Calculated properties

Q: What does r2SCAN+DMFT at 600 K with a fixed double counting give for VFe14Ge (space group Cmmm)?
A: The resistivity's change with a tenth of the assumed scattering rate is 8 %, the paramagnet's power factor at 600 K by DMFT is 0.0 μW/(cm K²) and the paramagnet's electronic thermal conductivity at 600 K by DMFT is 14.5 W/(m K).

Task: estimate the r²SCAN result for Zn2VIO7 (space group Pc).
Answer: net moment 0.0 μB per atom

Q: What does r²SCAN give for the (0001) surface of Fe6CoGe (space group R-3m)?
A: The work function is 4.6 eV.

Task: estimate the r²SCAN result for the (122) surface of Pt4Cu5Al (space group P-1).
Answer: surface energy 1.7 J/m²